Calculated properties

With r2SCAN+D3(BJ), we obtain for a neutral O vacancy (site 3 of 6) in Mg3GaAlO6 in R3m (44-atom cell, from the pure elements) (remark: doubtful: it includes the strain energy of another functional's geometry) a formation energy of 6.41 eV.
Calculations on a neutral Se-on-S antisite (SeS) in trigonal ordered PtS<sub>0.4</sub>Se<sub>1.6</sub> in P-3m1 (supercell size: 45 atoms, reference: pure elements) with PBE+D3(BJ) yield a formation energy of 0.08 eV.
With r²SCAN, we obtain for a neutral O vacancy defect (VO) in rocksalt strontium monoxide in Fm-3m (supercell of 32 atoms, under strontium-rich conditions) a formation energy of 0.95 eV.
Calculations on a neutral In vacancy defect (VIn) in orthorhombic ordered In<sub>0.25</sub>Ga<sub>0.75</sub>N in Amm2 (in-plane biaxial strain of -0.5%, (010) orientation (pseudocubic {110}), 32-atom simulation cell, elemental phases as reference) with MACE-MPA-0 (machine-learned potential) yield a formation energy of 5.03 eV.
Calculations on a neutral Te vacancy defect (VTe) in monoclinic Cd<sub>2</sub>Hg<sub>2</sub>Se<sub>3</sub>Te in Pm (supercell size: 32 atoms, reference: pure elements) with MACE-MPA-0+D3(BJ) (machine-learned potential) yield a formation energy of 1.21 eV.
With PBEsol, we obtain for a neutral Y vacancy defect (VY) in monoclinic YSc<sub>2</sub>InN<sub>4</sub> in P2/m (supercell size: 32 atoms, reference: pure elements) a formation energy of 8.90 eV.
With r²SCAN, we obtain for a neutral Al vacancy in ScInAlN3 in P3m1 (24-atom cell, from the pure elements) (remark: doubtful: it includes the strain energy of another functional's geometry) a formation energy of 7.67 eV.
Calculations on a neutral Se vacancy defect (VSe) (site 3 of 5) in trigonal Cd<sub>3</sub>Hg<sub>3</sub>Se<sub>5</sub>Te in P3m1 (supercell size: 36 atoms, reference: pure elements) with PBEsol yield a formation energy of 2.23 eV.
Calculations on a neutral Ni interstitial in PdNiGe2 in Pmn21 (32-atom cell, from the pure elements) with PET-OMat-S (machine-learned potential) yield a formation energy of 0.12 eV.
With PBE, we obtain for a neutral Ge vacancy defect (VGe) (site 5 of 9) in rhombohedral ordered Ge<sub>0.9</sub>Sn<sub>0.1</sub> in R3m (supercell of 30 atoms, under tin-rich conditions) (remark: doubtful: it includes the strain energy of another functional's geometry) a formation energy of 1.92 eV.
With PET-OMat-S (machine-learned potential), we obtain for a neutral C-on-N antisite (CN) (site 1 of 6) in monoclinic Hf<sub>6</sub>ZrTiC<sub>2</sub>N<sub>6</sub> in Pm (supercell size: 32 atoms, reference: pure elements) a formation energy of 1.48 eV.
With r²SCAN, we obtain for a neutral P-on-S antisite (PS) in tetragonal Li<sub>3</sub>PS<sub>4</sub> (lithium tetrathiophosphate) in I-42m (supercell size: 32 atoms, reference: pure elements) a formation energy of 2.65 eV.